| Compound | Symmetry | Theory | Remark | Magnetic moment [μB per atom] | observed |
|---|---|---|---|---|---|
| Zn3Be6SeS8 | Imm2 | r2SCAN+rVV10 | - | 0.00 | - |
| orthorhombic ZnNi₄B₄ | Immm | DFT (r2SCAN) | - | 0.00 | - |
| monoclinic BaHSi₂B₂O₈F | Cm | DFT (r2SCAN) | - | 0.00 | - |
| RbReO3 | Cmmm | r2SCANh | - | 0.00 | - |
| monoclinic V₃Ca₂Sr₃O₁₃ | P2₁/m | r2SCAN+U | - | 0.00 | - |
| Sc5PdGe2 | Cmcm | revTPSS | - | 0.00 | - |
| orthorhombic Zn₃Au₂Sr₃ | Cmcm | r2SCAN+rVV10 | - | 0.00 | - |
| tetragonal Al₄Tc₅Ge₆ | I4 | DFT (r2SCAN) | - | 0.00 | - |
| triclinic GdMg₃BeB₇F₃₂ | P1 | r2SCAN+rVV10 | the magnetic order is undecided | 0.16 | - |
| hexagonal Ga₂Se₃ | P6₁ | DFT (r2SCAN) | - | 0.00 | - |
| orthorhombic Cd₂MgTe₃ | Cmc2₁ | r2SCAN+rVV10 | - | 0.00 | - |
| tetragonal Pd₂Os₂Hf₃ | I4/mmm | DFT (PBEsol) | - | 0.00 | - |
| rhombohedral Pa₂ThC₂O₃ | R3m | DFT (r2SCAN) | - | 0.00 | - |
| α-Fe₅LiO₈ | - | r2SCAN+U | - | 0.36 | saturation moment per atom 0.34 μB (absolute saturation, 0 K) |
| rhombohedral Ba₃As₁₄ | R-3m | r2SCAN+rVV10 | - | 0.00 | - |
| PtV5F24 | P-1 | r2SCAN+rVV10 | the magnetic order is undecided | 0.03 | - |
| rhombohedral Rh₁₅B₁₆AsO₄₈ | R-3 | B3LYP | - | 0.00 | - |
| orthorhombic VBO₄ | C222₁ | DFT (r2SCAN) | - | 0.00 | - |
| monoclinic Be₂MgF₆ | C2/c | DFT (r2SCAN) | - | 0.00 | - |
| tetragonal CaThAs₂O₈ | I-4 | DFT (r2SCAN) | - | 0.00 | - |
| cubic V₂Cd₃O₈ | P4₃32 | r2SCAN+U | - | 0.00 | - |
| monoclinic SnNa₂GeP₂ | Pm | r2SCAN+rVV10 | - | 0.00 | - |
| hexagonal GeAs | P6₃/m | DFT (r2SCAN) | - | 0.00 | - |
| monoclinic HfY₂S₅ | C2/c | DFT (r2SCAN) | - | 0.00 | - |